First-principles data

Task: estimate the HSEsol result for the vacancy–vacancy complex (Vac_{O}–Vac_{Ga}) in IGZO (InGaZnO4) (P2/m, No. 10) (cation-ordered structure, lowest-energy configuration for each charge state) (remark: the supercell may bias an open shell's anisotropy; not checked against measurements).
Answer: formation energy sensitivity to equibiaxial tensile strain in the (001) plane for the defect with charge 0, ∂E_form/∂ε -103 meV/% and ∂E_form/∂ε for [100] uniaxial loading with free lateral relaxation, tensile strain positive, charge 0 -19 meV/%